First-principles data

CsLiSe2Zn (No. 119)
functional: PBEsol+U
m_e*: 0.20 mₑ

Ba2InO6Ru (No. 225), (111) biaxial strain, ε = +1%
functional: B1WC
remark: not the ground state
largest on-site spin moment: 2.028 μB

In4SnSb (P4/mmm)
functional: DFT-HSE06
V/N: 27.0 Å3/atom

NaLi2H3I2ClBr3 (P1)
functional: DFT-PBEsol
formation enthalpy: -0.94 eV/atom

CdSe (No. 152)
functional: DFT-PBEsol
remark: doubtful: the cell's symmetry or starting geometry may have kept it from a lower structure; without LO-TO splitting
ω_max(Γ): 203 cm-1

S3SeSn4Te4 (No. 156)
functional: r²SCAN+rVV10
remark: without LO-TO splitting
ω_max(Γ): 286 cm-1

LuO2Rb (No. 194)
functional: PBEsol+D3(BJ)
calculated E_g (direct): 3.309 eV

Ag3AlGa2Se6 (No. 157)
functional: DFT-PBEsol
formation enthalpy: -0.37 eV/atom

chalcopyrite CdP2Sn (No. 122), shear strain of +3% between the [110] and [001] directions
functional: DFT-r2SCAN
lowest optical phonon frequency at Γ (imaginary shown as negative): 59.66 cm-1

CHfNTi (No. 51)
functional: HISS
DOS near E_F (about ±0.2 eV): 0.321 states/eV per atom

BiO3Sb (No. 33), -1.5% uniaxial strain parallel to [100]
functional: PBE0-1/3
calculated VBM–CBM gap: 4.71 eV

Ta2Nb2CN (P3m1)
functional: DFT-HSE06
elastic stiffness constant C33: 488.0 GPa
elastic stiffness constant C44: 129.5 GPa
ν (Hill average): 0.281
longitudinal wave velocity of the polycrystalline aggregate: 6.259 km s⁻¹
polycrystalline shear wave velocity: 3.453 km s⁻¹
θ_D^el: 480.2 K

Hf2NNbTi (No. 123)
functional: DFT-r2SCAN
basal-plane ρλ: 11.84 10⁻¹⁶ Ω m²
ρ_0 × λ (∥ c): 13.02 10⁻¹⁶ Ω m²
ν (Hill average): 0.269
longitudinal wave velocity of the polycrystalline aggregate: 5.382 km s⁻¹
polycrystalline shear wave velocity: 3.024 km s⁻¹
θ_D^el: 393.5 K

AlCaSb (No. 139), fixed CaMgSb cell
functional: DFT-r2SCAN
DOS near E_F (about ±0.2 eV): 0.508 states/eV per atom

C2Ge5Sn (No. 35), under an applied pressure of 2 GPa
functional: HSE12s
V/N: 17.6 Å3/atom

Ga4HfSc3Ta4 (No. 107)
functional: PET-OMat-S (machine-learned potential)
formation enthalpy: -0.36 eV/atom

Ba2Bi2O5 (P4/mmm)
functional: MACE-MPA-0 (machine-learned potential)
V/N: 18.7 Å3/atom

In4PBi3 (P-43m)
functional: PET-OMat-S (machine-learned potential)
remark: without LO-TO splitting
ω_max(Γ): 247 cm-1

Be2MgS2Se (No. 9), +2.4% strain along the [001] axis, no transverse cell relaxation
functional: DFT-HSE06
calculated VBM–CBM gap: 3.89 eV

P2SrZn2 (No. 139)
functional: DFT-PBEsol
V/N: 19.3 Å3/atom

FeNbTi2V2 (No. 12), -4.5% biaxial strain in (100), no Poisson relaxation
functional: DFT-r2SCAN
lowest optical phonon frequency at Γ (imaginary shown as negative): 135.7 cm-1

AgAlSeTe (I212121)
functional: DFT-r2SCAN
direction-averaged hole mass m_h (harmonic mean): 0.481 mₑ

BaCuLa2 (No. 99)
functional: DFT-r2SCAN
V/N: 34.6 Å3/atom

CuLiMgSn (No. 216), fixed LiMgPtSn cell
functional: DFT-HSE06
DOS near E_F (about ±0.2 eV): 0.143 states/eV per atom